Computed values

| Crystal | Case | Method | Quadrupole coupling eQVzz/h of ⁶⁹Ga [MHz] | Net spin on the atom (in its Voronoi cell) [electrons] |
|---|---|---|---|---|
| wurtzite gallium mononitride | Na_Ga center, charge 0, spin 1, about Cs symmetry, nucleus: Ga with 4 N at 1.87 to 1.98 Å, 3.96 Å from the atom with the most spin | DD-PBE0 on HSE06 geometries | -18.2 | -0.002 |